Computed values

Task: estimate the r²SCAN+rVV10 result for C8H5ClN2O2 (space group #14).
Answer: theoretical Eg (direct) 2.22 eV